First-principles data

Q: What does r²SCAN give for CaSiP₂ (C2/c)?
A: The E above hull is 24 meV per atom, the E_coh per atom is 4.18 eV/atom and the ρ_calc is 2.53 g/cm3.

Task: estimate the r²SCAN result for the Ti-Co-Ni compound Ti₄CoNi (F4̄3m).
Answer: magnetic moment per atom 0.11 μ_B/atom

Task: estimate the GW (G₀W₀@HSE06) result for Cu2MgSnTe4 (I-4).
Answer: Z_VBM 0.75 and Z(CBM) 0.77

Task: estimate the r2SCAN+rVV10 result for potassium thioarsenate (Pnma).
Answer: bulk modulus K 21 GPa

Q: What does r²SCAN give for the Y-Ni-Pb compound Y₅NiPb₃ (P6₃/mcm)?
A: The G is 36.9 GPa, the Young's modulus (Y) is 92.6 GPa, the negative ratio of transverse to axial strain is 0.25, the ρ_calc is 7.68 g/cm3, the bulk modulus is 61.4 GPa and the universal anisotropy is 0.15.

Task: estimate the r2SCAN+rVV10 result for BaPd₂InSb (barium palladium indium antimonide) (P4/nmm).
Answer: abs(CQ) for In 105 MHz, highest pure quadrupole resonance frequency of indium 17.4 MHz, EFG Vzz (Sb) -20.0 ×10²¹ V/m², EFG asymmetry parameter η at the Sb site 0.00, abs(CQ) for Sb 263 MHz and highest pure quadrupole resonance frequency of antimony 78.8 MHz

Q: What does r²SCAN give for CaYAg2Ga4 (Amm2)?
A: The width of the hyperbolic frequency range is 0.00 eV and the mean interband ε″ (800–2500 nm) is 39.

Task: estimate the r2SCAN+rVV10 result for SbAsTe₃ (Pnma).
Answer: EFG Vzz (Sb) 4.65 ×10²¹ V/m², EFG asymmetry parameter η at the Sb site 0.67, abs(CQ) for Sb 61.0 MHz, highest pure quadrupole resonance frequency of antimony 17.0 MHz, EFG Vzz (As) -6.69 ×10²¹ V/m² and EFG asymmetry parameter η at the As site 0.03

Task: estimate the r²SCAN result for La₅Ge₃C (P6₃/mcm).
Answer: dip position in the reflection spectrum 670 nm and R at the reflectance dip 42 %

Q: What does r2SCAN+rVV10 give for C₇H₁₀AgN₃O₃ (P1̄)?
A: The 4d orbital population per Ag atom (occupied states) is 9.8, the occupied Ag 4d band centre relative to the VBM is -2.36 eV, the 2p orbital population per C atom (occupied states) is 2.8, the occupied C 2p band centre relative to the VBM is -5.69 eV, the 2p orbital population per O atom (occupied states) is 4.5 and the occupied O 2p band centre relative to the VBM is -3.91 eV.

Task: estimate the r2SCAN+rVV10 result for C₁₃H₁₃N₃O₃ (P1̄).
Answer: me* at 21° from [111̄] 3.2 m_0 and me* at 12° from [11̄1] 38 m_0

Q: What does r²SCAN give for Ti₂Ru₅AlB₂ (titanium ruthenium aluminum boride) (P4/mbm)?
A: The single-crystal elastic constant C11 is 420 GPa, the single-crystal elastic constant C12 is 190 GPa, the single-crystal elastic constant C13 is 151 GPa, the single-crystal elastic constant C33 is 485 GPa, the single-crystal elastic constant C44 is 136 GPa and the single-crystal elastic constant C66 is 137 GPa.

Task: estimate the r²SCAN result for Y₃Re₂O₁₀ (yttrium rhenium oxide) (C2/m).
Answer: magnitude of the spin contribution to the rhenium magnetic moment in the presence of SOC 0.15 μ_B

Q: What does r²SCAN give for AlTi₄Se₈ (aluminum titanium selenide) (F4̄3m)?
A: The 3p orbital population per Al atom (occupied states) is 1.6, the 3d orbital population per Ti atom (occupied states) is 2.7, the Ti 3d-band center vs. EF (occupied states) is -2.59 eV, the 4p orbital population per Se atom (occupied states) is 4.6 and the Se 4p-band center vs. EF (occupied states) is -3.36 eV.

Task: estimate the r²SCAN result for TiSi₂O₆ (Pbca).
Answer: EFG Vzz (Ti) -1.36 ×10²¹ V/m², EFG asymmetry parameter η at the Ti site 0.67, abs(CQ) for Ti 8.13 MHz and highest pure quadrupole resonance frequency of titanium 1.66 MHz

Q: What does r²SCAN give for TmPtAs (P63/mmc)?
A: The unscreened plasma frequency is 3.27 eV, the rms electron group velocity at EF is 6.25 ×10⁵ m/s, the electrical resistivity times electron MFP is 30.0 ×10⁻¹⁶ Ω m², the ωp,min is 2.73 eV, the maximum plasma frequency is 4.15 eV and the product of bulk resistivity and mean free path (ρ0λ) along the optimal axis is 17.7 ×10⁻¹⁶ Ω m².

Q: What does r²SCAN give for the La-Zr-Rh compound LaZr₂Rh₂ (I4/mmm)?
A: The E_f is -0.68 eV/atom.

Task: estimate the r²SCAN result for ordered KHg₀.₅Zn₀.₅F₃ (Fm3̄m).
Answer: 2p orbital population per F atom (occupied states) 5.8 and occupied F 2p band centre relative to the VBM -2.98 eV

Q: What does r²SCAN give for the Y-Ni-Zn compound Y₃Ni₂Zn₄ (C2/m)?
A: The average Bader charge of Y is 1.65 e, the average Bader charge of Ni is -1.09 e and the average Bader charge of Zn is -0.69 e.

Task: estimate the r2SCAN+rVV10 shifted to the HSE06 gap result for C₃₀H₂₈N₂O₁₄Zn₃ (P1̄).
Answer: static refractive index n(0) 1.73, optical permittivity ε_opt 3.00, n at 589 nm 1.78, birefringence in the long-wavelength limit 0.181, birefringence at 589 nm 0.199 and Abbe number (νd) 21

Task: estimate the r²SCAN result for ordered Hf₀.₈Zr₀.₂Zn (P4/mmm).
Answer: reflectance (λ = 450 nm) 56 %, reflectance (λ = 550 nm) 58 %, reflectance (λ = 633 nm) 55 % and reflectance (λ = 650 nm) 55 %

Task: estimate the r2SCAN+rVV10 result for GeAsSe (Pnna).
Answer: mean Ge Bader volume 17.3 Å^3, mean As Bader volume 26.9 Å^3 and mean Se Bader volume 32.9 Å^3

Task: estimate the r²SCAN result for vanadium tetraphosphide (C2/c).
Answer: N(EF) 0.24 per eV per atom

Task: estimate the r²SCAN result for V₄CSe₅ (C2/m).
Answer: log-log slope of magnetic moment versus volume 1.03